First-principles data

At the LAK on r2SCAN geometries level, an O atom (bonded to 1 In and 3 Ga at 1.90 to 2.29 Å) in amorphous In-Ga-Zn-O (In:Ga:Zn = 2:2:1) (defect-free, quenched sample 5) (remark: such values missed their lab check; a learned potential made the glass) shows a C_Q (e²qQ/h) of ¹⁷O of -1.37 MHz.

At the optB88-vdW//rev-vdW-DF2 level, Al(CH3)* → Al* + CH3* on Mo(111) (remark: this method puts whole depositions too far uphill) shows a ΔE_rxn (species adsorbed separately) of -0.20 eV.

According to r2SCAN-D4/SMD//B3LYP-D4, the aqueous oxidation of the Si-Ge bond of Si(GeH3)3-GeH3 (a cluster model of SiGe) by H2O2 (3 further explicit waters, etchant at 1 mol/L, multistep oxidation) (remark: this method missed its lab check; the change with temperature is unreliable; ωB97M-V's barriers for Ge and SiGe are far above those from measured etch rates) has a per-bond log10 TST rate (rate in s⁻¹) for 1 M etchant at T = 80 °C of -3.7.

At the rev-vdW-DF2 level, SiH3Br on the Si-terminated (111) surface of C54-phase TiSi2 (remark: a pose with a barely broken bond is lower; some starts fell apart, so it may be short-lived) shows a d(Si–H) in the adsorbate of 1.49 Å and a d(Si–Br) in the adsorbate of 2.24 Å.